| crystal | space group | functional | shear modulus [GPa] | Young's modulus [GPa] | Poisson ratio | density [g/cm³] | hydrostatic bulk modulus [GPa] | universal anisotropy index |
|---|---|---|---|---|---|---|---|---|
| tetragonal Ca5Ag4Al | P4/mmm | r2SCAN meta-GGA | 19.6 | 50.7 | 0.29 | 4.35 | 40.4 | 0.39 |
| tetragonal Fr3PdH5 | P4/mbm | r2SCAN meta-GGA | 4.5 | 12.2 | 0.35 | 5.83 | 13.1 | 2.9 |
| hexagonal TaMnGe | P-62m | r2SCAN meta-GGA | 93.7 | 235 | 0.26 | 11.4 | 160 | 0.69 |
| tetragonal Mn2Ga5 | P4/mbm | r2SCAN meta-GGA | 60.4 | 147 | 0.21 | 7.32 | 85.4 | 0.21 |
| CaNiRhSi2 | I-4m2 | r2SCAN meta-GGA | 64.5 | 164 | 0.27 | 5.40 | 121 | 0.26 |
| orthorhombic CaNiSn3 | Cmmm | r2SCAN meta-GGA | 34.8 | 89.0 | 0.28 | 6.31 | 65.1 | 0.52 |
| orthorhombic NiPdPtAl | Pmmm | r2SCAN meta-GGA | 87.5 | 230 | 0.31 | 12 | 206 | 0.94 |
| tetragonal YSc2In9 | P4/mmm | r2SCAN meta-GGA | 25.8 | 68.1 | 0.32 | 7.19 | 62.8 | 0.04 |
| rhombohedral Sr6PdCu | R-3 | r2SCAN meta-GGA | 10.0 | 25.0 | 0.25 | 3.27 | 16.8 | 0.20 |
| TlSbF6 | R-3m | r2SCAN meta-GGA | 7.6 | 20.3 | 0.34 | 5.46 | 21.0 | 1.8 |
| InTi4Se8 | R-3m | r²SCAN+rVV10 | 27.4 | 64.3 | 0.17 | 5.02 | 26.5 | 2.0 |
| rhombohedral Mg2Ni3Sn2 | R3m | r2SCAN meta-GGA | 47.7 | 125 | 0.30 | 6.86 | 106 | 0.89 |
| CsSr2Cr2F11 | I4/mmm | r²SCAN+U | 16.3 | 44.0 | 0.35 | 4.08 | 45.4 | 0.84 |
| rhombohedral La2Ni16Al | R3m | r2SCAN meta-GGA | 71.9 | 187 | 0.30 | 8.46 | 154 | 0.11 |
| cubic BaSrAuP | F-43m | r²SCAN+rVV10 | 25.9 | 65.7 | 0.27 | 6.70 | 47.2 | 0.57 |
| monoclinic Pd8AuAl2 | C2/m | r2SCAN meta-GGA | 49.8 | 136 | 0.37 | 11.2 | 171 | 1.2 |